DFT results

compound; symmetry; theory; volume per atom [Å³ per atom]
ThRu2B2; Fddd; r2SCAN; 14.9